First-principles data

When IrAl (CsCl prototype), Σ3 (112)[1$\bar{1}$0] symmetric tilt grain boundary, S on Al site (one solute atom per 0.88 nm²) is calculated with RPBE (remark: not checked against measurements), the min E$_{seg}$ vs. substitutional solute in bulk IrAl (E$_{seg}$ < 0: segregation favored) is -1.14 eV.